First-principles data

binary-encounter-Bethe (BEB) theory on Hartree-Fock orbitals with an ωB97M-V threshold gives gaseous PH2Et (name: ethylphosphine) (remark: not checked against measurements) a total electron impact ionisation cross-section at 10 eV of 0.107 Å², a total electron impact ionisation cross-section at 12 eV of 0.524 Å², a total electron impact ionisation cross-section at 15 eV of 1.50 Å², a total electron impact ionisation cross-section at 20 eV of 3.79 Å², a total electron impact ionisation cross-section at 30 eV of 7.02 Å² and a total electron impact ionisation cross-section at 50 eV of 9.48 Å².

binary-encounter-Bethe (BEB) theory on Hartree-Fock orbitals with an ωB97M-V threshold predicts that gaseous Te(SiH3)Cl (name: chloro(silyl)tellurium) (remark: not checked against measurements) has a total electron impact ionisation cross-section at 10 eV of 0.399 Å², a total electron impact ionisation cross-section at 12 eV of 1.17 Å², a total electron impact ionisation cross-section at 15 eV of 2.92 Å², a total electron impact ionisation cross-section at 20 eV of 6.13 Å², a total electron impact ionisation cross-section at 30 eV of 10.0 Å² and a total electron impact ionisation cross-section at 50 eV of 12.5 Å².

binary-encounter-Bethe (BEB) theory on Hartree-Fock orbitals with an ωB97M-V threshold predicts that gaseous Ge(OH)(OtBu) (name: (tert-butoxo)(hydroxo)germanium) (remark: not checked against measurements) has a total electron impact ionisation cross-section at 10 eV of 0.0919 Å², a total electron impact ionisation cross-section at 12 eV of 0.428 Å², a total electron impact ionisation cross-section at 15 eV of 1.53 Å², a total electron impact ionisation cross-section at 20 eV of 4.90 Å², a total electron impact ionisation cross-section at 30 eV of 10.3 Å² and a total electron impact ionisation cross-section at 50 eV of 15.0 Å².

binary-encounter-Bethe (BEB) theory on Hartree-Fock orbitals with an ωB97M-V threshold gives gaseous HfPhCl3 (name: trichloro(phenyl)hafnium) (remark: not checked against measurements; Hartree-Fock's electronic state may differ from DFT's) a total electron impact ionisation cross-section at 10 eV of 0.196 Å², a total electron impact ionisation cross-section at 12 eV of 0.907 Å², a total electron impact ionisation cross-section at 15 eV of 3.18 Å², a total electron impact ionisation cross-section at 20 eV of 8.85 Å², a total electron impact ionisation cross-section at 30 eV of 16.7 Å² and a total electron impact ionisation cross-section at 50 eV of 23.1 Å².

binary-encounter-Bethe (BEB) theory on Hartree-Fock orbitals with an ωB97M-V threshold gives gaseous MoSF2 (name: difluorosulfidomolybdenum) (remark: not checked against measurements; Hartree-Fock's electronic state may differ from DFT's) a total electron impact ionisation cross-section at 10 eV of 0.0388 Å², a total electron impact ionisation cross-section at 12 eV of 0.213 Å², a total electron impact ionisation cross-section at 15 eV of 1.03 Å², a total electron impact ionisation cross-section at 20 eV of 2.72 Å², a total electron impact ionisation cross-section at 30 eV of 5.52 Å² and a total electron impact ionisation cross-section at 50 eV of 7.99 Å².

binary-encounter-Bethe (BEB) theory on Hartree-Fock orbitals with an ωB97M-V threshold gives gaseous RuS3 (name: ruthenium trisulfide) (remark: not checked against measurements; Hartree-Fock's electronic state may differ from DFT's) a total electron impact ionisation cross-section at 10 eV of 0.0929 Å², a total electron impact ionisation cross-section at 12 eV of 1.03 Å², a total electron impact ionisation cross-section at 15 eV of 3.24 Å², a total electron impact ionisation cross-section at 20 eV of 6.84 Å², a total electron impact ionisation cross-section at 30 eV of 11.2 Å² and a total electron impact ionisation cross-section at 50 eV of 14.3 Å².

binary-encounter-Bethe (BEB) theory on Hartree-Fock orbitals with an ωB97M-V threshold gives gaseous CF2I (name: difluoroiodomethyl radical) (remark: not checked against measurements) a total electron impact ionisation cross-section at 10 eV of 0.0830 Å², a total electron impact ionisation cross-section at 12 eV of 0.515 Å², a total electron impact ionisation cross-section at 15 eV of 1.56 Å², a total electron impact ionisation cross-section at 20 eV of 3.05 Å², a total electron impact ionisation cross-section at 30 eV of 5.36 Å² and a total electron impact ionisation cross-section at 50 eV of 7.37 Å².

binary-encounter-Bethe (BEB) theory on Hartree-Fock orbitals with an ωB97M-V threshold predicts that gaseous Al(tBu)3 (name: tris(tert-butyl)aluminium) (remark: not checked against measurements) has a total electron impact ionisation cross-section at 10 eV of 0.788 Å², a total electron impact ionisation cross-section at 12 eV of 1.65 Å², a total electron impact ionisation cross-section at 15 eV of 4.60 Å², a total electron impact ionisation cross-section at 20 eV of 12.4 Å², a total electron impact ionisation cross-section at 30 eV of 24.1 Å² and a total electron impact ionisation cross-section at 50 eV of 33.7 Å².

binary-encounter-Bethe (BEB) theory on Hartree-Fock orbitals with an ωB97M-V threshold predicts that gaseous SeBr4 (name: selenium tetrabromide) (remark: not checked against measurements) has a total electron impact ionisation cross-section at 10 eV of 0.128 Å², a total electron impact ionisation cross-section at 12 eV of 1.11 Å², a total electron impact ionisation cross-section at 15 eV of 4.05 Å², a total electron impact ionisation cross-section at 20 eV of 8.98 Å², a total electron impact ionisation cross-section at 30 eV of 14.8 Å² and a total electron impact ionisation cross-section at 50 eV of 18.9 Å².

binary-encounter-Bethe (BEB) theory on Hartree-Fock orbitals with an ωB97M-V threshold gives gaseous GaCl(NH3) (name: amminechlorogallium) (remark: not checked against measurements) a total electron impact ionisation cross-section at 10 eV of 0.267 Å², a total electron impact ionisation cross-section at 12 eV of 0.868 Å², a total electron impact ionisation cross-section at 15 eV of 2.28 Å², a total electron impact ionisation cross-section at 20 eV of 4.47 Å², a total electron impact ionisation cross-section at 30 eV of 7.28 Å² and a total electron impact ionisation cross-section at 50 eV of 9.43 Å².

binary-encounter-Bethe (BEB) theory on Hartree-Fock orbitals with an ωB97M-V threshold predicts that gaseous CoH2Cl (name: chlorodihydridocobalt) (remark: not checked against measurements; its ionization threshold is unsure; Hartree-Fock's electronic state may differ from DFT's; a ground state's spin is unsure; a species has a lower, rearranged form) has a total electron impact ionisation cross-section at 10 eV of 0.113 Å², a total electron impact ionisation cross-section at 12 eV of 0.715 Å², a total electron impact ionisation cross-section at 15 eV of 1.79 Å², a total electron impact ionisation cross-section at 20 eV of 3.63 Å², a total electron impact ionisation cross-section at 30 eV of 5.94 Å² and a total electron impact ionisation cross-section at 50 eV of 7.72 Å².

binary-encounter-Bethe (BEB) theory on Hartree-Fock orbitals with an ωB97M-V threshold predicts that gaseous SiFI (name: fluoroiodosilylene) (remark: not checked against measurements) has a total electron impact ionisation cross-section at 10 eV of 0.0805 Å², a total electron impact ionisation cross-section at 12 eV of 0.982 Å², a total electron impact ionisation cross-section at 15 eV of 2.54 Å², a total electron impact ionisation cross-section at 20 eV of 4.69 Å², a total electron impact ionisation cross-section at 30 eV of 7.31 Å² and a total electron impact ionisation cross-section at 50 eV of 8.96 Å².

binary-encounter-Bethe (BEB) theory on Hartree-Fock orbitals with an ωB97M-V threshold gives gaseous AlF(OH) (name: fluoro(hydroxo)aluminium) (remark: not checked against measurements) a total electron impact ionisation cross-section at 10 eV of 0.161 Å², a total electron impact ionisation cross-section at 12 eV of 0.411 Å², a total electron impact ionisation cross-section at 15 eV of 0.772 Å², a total electron impact ionisation cross-section at 20 eV of 1.70 Å², a total electron impact ionisation cross-section at 30 eV of 3.32 Å² and a total electron impact ionisation cross-section at 50 eV of 4.75 Å².

binary-encounter-Bethe (BEB) theory on Hartree-Fock orbitals with an ωB97M-V threshold predicts that gaseous P(SiH3)3 (name: tris(silyl)phosphine) (remark: not checked against measurements) has a total electron impact ionisation cross-section at 10 eV of 0.132 Å², a total electron impact ionisation cross-section at 12 eV of 0.805 Å², a total electron impact ionisation cross-section at 15 eV of 2.99 Å², a total electron impact ionisation cross-section at 20 eV of 7.26 Å², a total electron impact ionisation cross-section at 30 eV of 12.9 Å² and a total electron impact ionisation cross-section at 50 eV of 16.3 Å².

binary-encounter-Bethe (BEB) theory on Hartree-Fock orbitals with an ωB97M-V threshold gives gaseous Si(NEtMe)(OMe)3 (name: (ethylmethylamino)trimethoxysilane) (remark: not checked against measurements) a total electron impact ionisation cross-section at 10 eV of 0.279 Å², a total electron impact ionisation cross-section at 12 eV of 0.607 Å², a total electron impact ionisation cross-section at 15 eV of 2.17 Å², a total electron impact ionisation cross-section at 20 eV of 6.89 Å², a total electron impact ionisation cross-section at 30 eV of 15.1 Å² and a total electron impact ionisation cross-section at 50 eV of 22.6 Å².

binary-encounter-Bethe (BEB) theory on Hartree-Fock orbitals with an ωB97M-V threshold gives gaseous MoCl2(CO) (name: carbonyldichloromolybdenum) (remark: not checked against measurements; Hartree-Fock's electronic state may differ from DFT's; a ground state's spin is unsure) a total electron impact ionisation cross-section at 10 eV of 0.0971 Å², a total electron impact ionisation cross-section at 12 eV of 0.368 Å², a total electron impact ionisation cross-section at 15 eV of 2.02 Å², a total electron impact ionisation cross-section at 20 eV of 4.99 Å², a total electron impact ionisation cross-section at 30 eV of 9.11 Å² and a total electron impact ionisation cross-section at 50 eV of 12.5 Å².

binary-encounter-Bethe (BEB) theory on Hartree-Fock orbitals with an ωB97M-V threshold gives gaseous ScCl2(NHMe) (name: dichloro(methylamido)scandium) (remark: not checked against measurements; Hartree-Fock's electronic state may differ from DFT's) a total electron impact ionisation cross-section at 10 eV of 0.0759 Å², a total electron impact ionisation cross-section at 12 eV of 0.352 Å², a total electron impact ionisation cross-section at 15 eV of 2.05 Å², a total electron impact ionisation cross-section at 20 eV of 5.54 Å², a total electron impact ionisation cross-section at 30 eV of 10.1 Å² and a total electron impact ionisation cross-section at 50 eV of 13.8 Å².

binary-encounter-Bethe (BEB) theory on Hartree-Fock orbitals with an ωB97M-V threshold gives gaseous GaMe2(CH2SiMe3) (name: dimethyl(trimethylsilylmethyl)gallium) (remark: not checked against measurements) a total electron impact ionisation cross-section at 10 eV of 0.157 Å², a total electron impact ionisation cross-section at 12 eV of 0.780 Å², a total electron impact ionisation cross-section at 15 eV of 2.69 Å², a total electron impact ionisation cross-section at 20 eV of 8.34 Å², a total electron impact ionisation cross-section at 30 eV of 16.1 Å² and a total electron impact ionisation cross-section at 50 eV of 22.3 Å².

binary-encounter-Bethe (BEB) theory on Hartree-Fock orbitals with an ωB97M-V threshold predicts that gaseous HfCpCl3 (name: trichloro(cyclopentadienyl)hafnium) (remark: not checked against measurements; Hartree-Fock's electronic state may differ from DFT's) has a total electron impact ionisation cross-section at 10 eV of 0.0511 Å², a total electron impact ionisation cross-section at 12 eV of 0.644 Å², a total electron impact ionisation cross-section at 15 eV of 2.94 Å², a total electron impact ionisation cross-section at 20 eV of 8.12 Å², a total electron impact ionisation cross-section at 30 eV of 15.3 Å² and a total electron impact ionisation cross-section at 50 eV of 21.3 Å².

binary-encounter-Bethe (BEB) theory on Hartree-Fock orbitals with an ωB97M-V threshold gives gaseous InCl(NMe2) (name: chloro(dimethylamido)indium) (remark: not checked against measurements) a total electron impact ionisation cross-section at 10 eV of 0.430 Å², a total electron impact ionisation cross-section at 12 eV of 1.21 Å², a total electron impact ionisation cross-section at 15 eV of 3.00 Å², a total electron impact ionisation cross-section at 20 eV of 6.15 Å², a total electron impact ionisation cross-section at 30 eV of 10.5 Å² and a total electron impact ionisation cross-section at 50 eV of 14.2 Å².

binary-encounter-Bethe (BEB) theory on Hartree-Fock orbitals with an ωB97M-V threshold predicts that gaseous Ir(O2CH)2 (name: bis(formato)iridium) (remark: not checked against measurements; Hartree-Fock's electronic state may differ from DFT's) has a total electron impact ionisation cross-section at 10 eV of 0.0800 Å², a total electron impact ionisation cross-section at 12 eV of 0.360 Å², a total electron impact ionisation cross-section at 15 eV of 1.32 Å², a total electron impact ionisation cross-section at 20 eV of 3.65 Å², a total electron impact ionisation cross-section at 30 eV of 7.89 Å² and a total electron impact ionisation cross-section at 50 eV of 12.0 Å².

binary-encounter-Bethe (BEB) theory on Hartree-Fock orbitals with an ωB97M-V threshold predicts that gaseous AlH2(NHMe) (name: dihydrido(methylamido)aluminium) (remark: not checked against measurements) has a total electron impact ionisation cross-section at 10 eV of 0.123 Å², a total electron impact ionisation cross-section at 12 eV of 0.491 Å², a total electron impact ionisation cross-section at 15 eV of 1.54 Å², a total electron impact ionisation cross-section at 20 eV of 3.68 Å², a total electron impact ionisation cross-section at 30 eV of 6.59 Å² and a total electron impact ionisation cross-section at 50 eV of 8.74 Å².

binary-encounter-Bethe (BEB) theory on Hartree-Fock orbitals with an ωB97M-V threshold gives gaseous SiI(OMe) (name: iodo(methoxo)silicon) (remark: not checked against measurements) a total electron impact ionisation cross-section at 10 eV of 0.250 Å², a total electron impact ionisation cross-section at 12 eV of 1.44 Å², a total electron impact ionisation cross-section at 15 eV of 3.33 Å², a total electron impact ionisation cross-section at 20 eV of 6.20 Å², a total electron impact ionisation cross-section at 30 eV of 9.86 Å² and a total electron impact ionisation cross-section at 50 eV of 12.3 Å².

binary-encounter-Bethe (BEB) theory on Hartree-Fock orbitals with an ωB97M-V threshold gives gaseous MoMeF3 (name: trifluoro(methyl)molybdenum) (remark: not checked against measurements; Hartree-Fock's electronic state may differ from DFT's) a total electron impact ionisation cross-section at 10 eV of 0.0718 Å², a total electron impact ionisation cross-section at 12 eV of 0.263 Å², a total electron impact ionisation cross-section at 15 eV of 0.702 Å², a total electron impact ionisation cross-section at 20 eV of 2.05 Å², a total electron impact ionisation cross-section at 30 eV of 5.09 Å² and a total electron impact ionisation cross-section at 50 eV of 8.09 Å².

binary-encounter-Bethe (BEB) theory on Hartree-Fock orbitals with an ωB97M-V threshold predicts that gaseous SeBr3 (name: selenium tribromide) (remark: not checked against measurements) has a total electron impact ionisation cross-section at 10 eV of 0.110 Å², a total electron impact ionisation cross-section at 12 eV of 0.696 Å², a total electron impact ionisation cross-section at 15 eV of 3.09 Å², a total electron impact ionisation cross-section at 20 eV of 7.20 Å², a total electron impact ionisation cross-section at 30 eV of 11.9 Å² and a total electron impact ionisation cross-section at 50 eV of 15.2 Å².

binary-encounter-Bethe (BEB) theory on Hartree-Fock orbitals with an ωB97M-V threshold gives gaseous WF2Cl (name: chlorodifluorotungsten) (remark: not checked against measurements; Hartree-Fock's electronic state may differ from DFT's) a total electron impact ionisation cross-section at 10 eV of 0.0819 Å², a total electron impact ionisation cross-section at 12 eV of 0.283 Å², a total electron impact ionisation cross-section at 15 eV of 0.926 Å², a total electron impact ionisation cross-section at 20 eV of 2.62 Å², a total electron impact ionisation cross-section at 30 eV of 5.47 Å² and a total electron impact ionisation cross-section at 50 eV of 8.03 Å².

binary-encounter-Bethe (BEB) theory on Hartree-Fock orbitals with an ωB97M-V threshold predicts that gaseous SnCl2(NCMe) (name: (acetonitrile)dichlorotin) (remark: not checked against measurements) has a total electron impact ionisation cross-section at 10 eV of 0.0968 Å², a total electron impact ionisation cross-section at 12 eV of 0.588 Å², a total electron impact ionisation cross-section at 15 eV of 2.57 Å², a total electron impact ionisation cross-section at 20 eV of 6.25 Å², a total electron impact ionisation cross-section at 30 eV of 11.3 Å² and a total electron impact ionisation cross-section at 50 eV of 15.3 Å².

binary-encounter-Bethe (BEB) theory on Hartree-Fock orbitals with an ωB97M-V threshold gives gaseous GaMe3(NH3) (name: amminetrimethylgallium) (remark: not checked against measurements) a total electron impact ionisation cross-section at 10 eV of 0.393 Å², a total electron impact ionisation cross-section at 12 eV of 1.08 Å², a total electron impact ionisation cross-section at 15 eV of 2.60 Å², a total electron impact ionisation cross-section at 20 eV of 6.09 Å², a total electron impact ionisation cross-section at 30 eV of 11.0 Å² and a total electron impact ionisation cross-section at 50 eV of 15.0 Å².

binary-encounter-Bethe (BEB) theory on Hartree-Fock orbitals with an ωB97M-V threshold gives gaseous As(vinyl) (name: vinylarsenic) (remark: not checked against measurements) a total electron impact ionisation cross-section at 10 eV of 0.324 Å², a total electron impact ionisation cross-section at 12 eV of 0.981 Å², a total electron impact ionisation cross-section at 15 eV of 2.28 Å², a total electron impact ionisation cross-section at 20 eV of 4.23 Å², a total electron impact ionisation cross-section at 30 eV of 6.85 Å² and a total electron impact ionisation cross-section at 50 eV of 8.66 Å².

binary-encounter-Bethe (BEB) theory on Hartree-Fock orbitals with an ωB97M-V threshold gives gaseous PFCl (name: chlorofluorophosphorus) (remark: not checked against measurements) a total electron impact ionisation cross-section at 10 eV of 0.125 Å², a total electron impact ionisation cross-section at 12 eV of 0.331 Å², a total electron impact ionisation cross-section at 15 eV of 0.973 Å², a total electron impact ionisation cross-section at 20 eV of 2.39 Å², a total electron impact ionisation cross-section at 30 eV of 4.59 Å² and a total electron impact ionisation cross-section at 50 eV of 6.46 Å².

binary-encounter-Bethe (BEB) theory on Hartree-Fock orbitals with an ωB97M-V threshold gives gaseous SbH2(NMe2) (name: (dimethylamido)dihydridoantimony) (remark: not checked against measurements) a total electron impact ionisation cross-section at 10 eV of 0.499 Å², a total electron impact ionisation cross-section at 12 eV of 1.29 Å², a total electron impact ionisation cross-section at 15 eV of 2.79 Å², a total electron impact ionisation cross-section at 20 eV of 5.69 Å², a total electron impact ionisation cross-section at 30 eV of 9.80 Å² and a total electron impact ionisation cross-section at 50 eV of 12.8 Å².

binary-encounter-Bethe (BEB) theory on Hartree-Fock orbitals with an ωB97M-V threshold predicts that gaseous NbFCl2 (name: dichlorofluoroniobium) (remark: not checked against measurements; Hartree-Fock's electronic state may differ from DFT's) has a total electron impact ionisation cross-section at 10 eV of 0.119 Å², a total electron impact ionisation cross-section at 12 eV of 0.334 Å², a total electron impact ionisation cross-section at 15 eV of 1.36 Å², a total electron impact ionisation cross-section at 20 eV of 3.91 Å², a total electron impact ionisation cross-section at 30 eV of 7.40 Å² and a total electron impact ionisation cross-section at 50 eV of 10.3 Å².